DFT results

At the r2SCAN meta-GGA level, the lanthanum oxide La2O3 (Pnma, #62) shows a maximum first-shell O–neighbour separation r_max of 2.782 Å.